Calculated properties

Compound & Case & Theory & Remark & 0 K thermochemical threshold energy [eV] \\
\hline
gas-phase dissociative electron attachment e⁻ + YPhCl2 → YCl2 + Ph⁻ & - & r²SCAN-D4//ωB97X-D3(BJ) & not checked against measurements & 2.40 \\
fragmentation of an isolated Mo(CO)3(PH3) molecule into Mo(CO)2(PH3)⁻ and CO upon electron attachment & - & CCSD(T)//ωB97X-D3(BJ) & not checked against measurements & 0.78 \\
gas-phase ion-pair formation e⁻ + SnCl2(OMe2) → SnCl2⁻ + Me2O⁺ + e⁻ & - & CCSD(T)//ωB97X-D3(BJ) & not checked against measurements & 9.12 \\
the gas-phase dissociative ionization e⁻ + GeCl3(hfac) → GeCl2(hfac)⁺ + Cl + 2 e⁻ & hfac: hexafluoroacetylacetonato & B2GP-PLYP-D3(BJ)//ωB97X-D3(BJ) & not checked against measurements & 10.32 \\
gas-phase dissociative ionization e⁻ + Co(CO)2(NO)(SMe2) → Co(CO)(NO)(SMe2)⁺ + CO + 2 e⁻ & - & B2GP-PLYP-D3(BJ)//ωB97X-D3(BJ) & not checked against measurements; an electronic state is unsure & 8.77 \\
gas-phase dissociative ionization e⁻ + Hf(NMe2)3(NSi2H6) → Hf(NMe2)3 + NSi2H6⁺ (rearranged) + 2 e⁻ & - & r²SCAN-D4//ωB97X-D3(BJ) & not checked against measurements & 10.89 \\
gas-phase DEA of SiF$_3$(hmds) with loss of a neutral bis(trimethylsilyl)aminyl radical to give SiF$_3$⁻ & hmds: bis(trimethylsilyl)amido & r²SCAN-D4//ωB97X-D3(BJ) & not checked against measurements & 2.87 \\
gas-phase dissociative ionization e⁻ + Co(CO)2(NO)(NMe3) → Co(CO)2(NO)⁺ + NMe3 + 2 e⁻ & - & B2GP-PLYP-D3(BJ)//ωB97X-D3(BJ) & not checked against measurements & 8.55 \\
gas-phase dissociative electron attachment e⁻ + Si(OMe)3(dmp) → Si(OMe)3⁻ + dmp & dmp: 3-dimethylaminopropyl & ωB97M-V//ωB97X-D3(BJ) & not checked against measurements & 2.61 \\
gas-phase ion-pair formation e⁻ + Y(NH2)(NEtMe)2 → Y(NEtMe)2⁺ (rearranged) + NH2⁻ + e⁻ & - & ωB97M-V//ωB97X-D3(BJ) & not checked against measurements & 8.35 \\
gas-phase dissociative ionization e⁻ + AlMe2(NC4H8) → AlMe2⁺ + NC4H8 + 2 e⁻ & ligand: pyrrolidino & PBE0-D3(BJ)//ωB97X-D3(BJ) & not checked against measurements & 9.99 \\
the gas-phase dissociative ionization e⁻ + Te(tBu)Cl → Te(tBu) + Cl⁺ + 2 e⁻ & - & ωB97M-V//ωB97X-D3(BJ) & not checked against measurements & 15.71 \\